crystal	case	theory	remark	thermodynamic charge transition level ε(+1/0) referenced to the Al0.25Ga0.75N valence band maximum [eV]
Ga substituting for Si near the Si3N4/Al0.25Ga0.75N interfaces on both polar faces	2.8 Å into the amorphous Si3N4 from interface 2, the N face, (000-1), of Al0.25Ga0.75N against Si3N4, at a site bonded to 4 N	HISS	one site in one model; a metastable level in HSE06; involves a charge at which the stack's own anions bond to each other; not converged with the cell's size; the same calculation in HSE06 missed its lab check	2.58